DFT results

KNbO3 (space group Pm-3m), -2.4% uniaxial strain along [111] / PBE0 / computed VBM–CBM gap: 3.43 eV
Ba2TiSnO6 (space group #38) / HSE06 hybrid DFT / computed VBM–CBM gap: 3.82 eV
Ge2Ti2Te5 (space group P-3m1), +1.5% biaxial strain in the (11-20) plane / DFT-LDA / computed VBM–CBM gap: 0.00 eV
4H-Ge (space group #194), +2% biaxial (0001) strain at constant perpendicular cell length / DFT (PBE) / computed VBM–CBM gap: 0.00 eV
Ge3Si (space group C2/m) / HSEsol / computed VBM–CBM gap: 0.69 eV
SnSiO4 (space group #164) / HSE06@PBE / computed VBM–CBM gap: 3.72 eV
PbSiO4 (space group #82) / DFT (PBEsol) / computed VBM–CBM gap: 1.87 eV
MgZn2Te3 (space group #115), +2.25% shear deformation between [100] and [001] / HSE06@PBE / computed VBM–CBM gap: 2.35 eV
Sr2TiSnO6 (space group #123) / DFT (PBEsol) / computed VBM–CBM gap: 2.66 eV
InGa2AlO6 (space group Cm), +2% uniaxial strain along [010] / HSE06@PBE / computed VBM–CBM gap: 3.94 eV
SnSi3C4 (space group #156), +1.5% (0001) biaxial strain / GW (G0W0 from PBEsol) / computed VBM–CBM gap: 1.91 eV
zincblende ZnO, +1.8% shear deformation between [001] and [110] / DFT-LDA / computed VBM–CBM gap: 0.62 eV; vs experimental value: unstrained ZnO (zinc blende, F-43m): band gap = 3.27 eV
Mo2S2SeTe (space group #156), -1.5% (0001) biaxial strain / GW (G0W0 from LDA) (remark: doubtful) / computed VBM–CBM gap: 0.89 eV
NiCoPt2 (space group #65), +2% biaxial (010) strain at constant perpendicular cell length / DFT (PBEsol) / computed VBM–CBM gap: 0.00 eV
PtAgCuAl (space group #47), +2% biaxial (001) strain at constant perpendicular cell length / DFT (PBE) / computed VBM–CBM gap: 0.00 eV
Mo2SeTe3 (space group #156) / rev-vdW-DF2 / computed VBM–CBM gap: 0.56 eV
Y2O2Te (space group #139), -1% (001) biaxial strain / r2SCAN meta-GGA / computed VBM–CBM gap: 1.43 eV
WSe2, 2D sheet, uniaxial strain ε_yy = +6%, y in-plane and ⊥ shortest lattice vector / DFT (PBEsol) / computed VBM–CBM gap: 0.00 eV
Ta2Zr4CN5 (space group #156) / DFT (PBEsol) / computed VBM–CBM gap: 0.00 eV
MnFeNi6 (space group #123), +1.6% (001) biaxial strain / DFT (PBE) / computed VBM–CBM gap: 0.00 eV
ReO3-type WO3, [001] axis strained by +2%, remaining dimensions unchanged / HSE06@PBE / computed VBM–CBM gap: 2.10 eV; vs experimental value: WO3 (P21/c): band gap = 2.7 eV (n-type)
BAs (space group P-6m2) / DFT-LDA / computed VBM–CBM gap: 0.47 eV; vs experimental value: BAs (zincblende, F-43m): band gap = 1.82 eV
Si6GeC5 (space group #157), uniaxial strain ε = -1.5% along [11-20] / DFT (PBE) / computed VBM–CBM gap: 1.27 eV
WMo3S7Se (space group P3m1) / HSE06@PBE / computed VBM–CBM gap: 1.11 eV